First-principles data

| formula | symmetry | case | method | remark | result |
|---|---|---|---|---|---|
| wurtzite Al0.67Sc0.33N with La on 8.33% of the cation sites | - | (0001) film at -2% biaxial strain, one quasi-random Al28Sc16La4N48 cell | r2SCAN+rVV10 | this method missed its lab check | electromechanical coupling kt² 11.0 % |
| δ-Al3Ni2 | - | (10-10) top surface, current in that plane and perpendicular to [-12-10], single crystal with fully diffuse surfaces | r2SCAN + a Boltzmann size-effect model | not checked against measurements; its bulk resistivity comes from a calculation that missed its lab check | thin-film resistivity at 295 K (5 nm thick) 18.3 μΩ cm; thin-film resistivity at 295 K (10 nm thick) 13.2 μΩ cm; thin-film resistivity at 295 K (20 nm thick) 10.1 μΩ cm |
| wurtzite-type GaN with erbium substituted on 33.3% of the cation sites | - | stress-free, one quasi-random Ga32Er16N48 cell | DFT (PBEsol) | not checked against measurements | electromechanical coupling kt² 10.7 % |
| the reaction MoF6* → MoF5* + F* on Mo(110) | - | - | rev-vdW-DF2 | this method missed its lab check; the saddle is mainly another motion than the bond's breaking | energy of the transition state relative to the gas-phase reactant -1.94 eV |
| A-type La2O3 | - | Mn-on-La substitution (Mn_La), in its lowest form at each charge | HSE06 hybrid DFT | the supercell may bias an open shell's anisotropy; not checked against measurements | lowest principal value of the elastic dipole (positive if it expands the crystal) (charge 0) -6.7 eV; middle principal value of the elastic dipole (positive if it expands the crystal) (charge 0) -1.3 eV; highest principal value of the elastic dipole (positive if it expands the crystal) (charge 0) 1.1 eV |
| polar Pca2₁ phase of Hf0.5Zr0.5O2 with 3.12 cat.% Mg and compensating vacancies on 1.56% of O sites | - | (001) film at 0% biaxial strain, one quasi-random Zr16Hf15MgO63 cell, uniform polarization reversal through the tetragonal structure | DFT (PBEsol) | the same calculation in r2SCAN+rVV10 missed its lab check; real films switch at far lower fields | intrinsic coercive field from the path's steepest slope (forward) 11.0 MV/cm; intrinsic coercive field from the path's steepest slope (backward) 10.1 MV/cm |
| melt-quenched amorphous InGaZnO4 (quench rate 270 K/ps) | - | Ga atom (neighbours O at 1.87, 1.92, 1.93, 1.94 and 2.01 Å; nearest metal Ga at 2.79 Å), defect-free, quenched sample 8 | r2SCAN ΔSCF | not checked against measurements; a learned potential made the glass | core-level Ga 2p binding-energy shift (relative to its element's mean in the defect-free film) -0.29 eV |
| unsupported 8-cation-layer ZrO2 (011) slab cleaved from the monoclinic P21/c phase | - | 2×1 cell, bare | one-shot HSE06 on r2SCAN+rVV10 orbitals and geometries | not checked against measurements; the k-mesh can miss a band edge | electron affinity (from the bulk band edge, mean of both faces) 1.71 eV |
| the gas-phase reaction HfCp2Cl2 + SiH(OSiH3)3 → Hf(Si(OSiH3)3)CpCl2 + CpH | - | second reactant: a molecular model of a hydride; surface modeled: silica | transition-state theory with Eckart tunneling on r2SCAN-D4//ωB97X-D3(BJ) | not checked against measurements | log10 of the rate constant in cm³ molecule⁻¹ s⁻¹ (100 °C, high-pressure limit) -48.7; log10 of the rate constant in cm³ molecule⁻¹ s⁻¹ (200 °C, high-pressure limit) -41.9; log10 of the rate constant in cm³ molecule⁻¹ s⁻¹ (300 °C, high-pressure limit) -37.5; log10 of the rate constant in cm³ molecule⁻¹ s⁻¹ (400 °C, high-pressure limit) -34.3 |
| HF2⁻ attack on SiH(OH)2–OSiH3 (molecular model of HSQ) in water with cleavage of the Si–O bond | - | 3 further explicit waters, etchant at 1 mol/L, associative path | PBE0-D3(BJ)/SMD//B3LYP-D4 | this method missed its lab check | Gibbs energy barrier at 25 °C (largest rise from the reactants or any minimum reached first) 41.4 kJ/mol; log10 of the Eyring rate per bond in s⁻¹ (25 °C, 1 mol/L of etchant) 5.5 |
| gas-phase oxidative addition of Si2H6 to Ru(CH2CHCHCH2)(CO)2 to form Ru(CH2CHCHCH2)(SiH3)2(CO)2 | - | - | ωB97X-D3(BJ) | the bond is only partly broken in the product | Hirshfeld charge on the Ru in the product 0.24 e |
| alpha-quartz O2Si | P3_221 | interstitial F (F_i), charge 0, spin 1/2, about C1 symmetry, nucleus: O with 2 Si at 1.60 to 1.62 Å, 2.57 Å from the atom with the most spin | HSE06 hybrid DFT | - | principal ¹⁷O hyperfine value (smallest in size) -5.38 MHz; principal ¹⁷O hyperfine value (middle in size) -5.54 MHz; principal ¹⁷O hyperfine value (largest in size) -24.1 MHz; core-polarization part of the isotropic ¹⁷O hyperfine coupling 4.75 MHz |